Computed values

Task: estimate the r²SCAN + spin-orbit coupling result for Ca2TiO4 (I4/mmm).
Answer: SOC-induced valence-band spin splitting 0.00 meV, valence-band spin-splitting strength α_v 0.00 eV Å, CB spin splitting 0.00 meV and k-linear conduction-band spin-splitting coefficient 0.00 eV Å